{"compound": "trigonal Nb2CuCS2", "space_group": "#156", "method": "HSE06", "remark": "doubtful: it includes the strain energy of another functional's geometry", "E_f [eV/atom]": -0.87}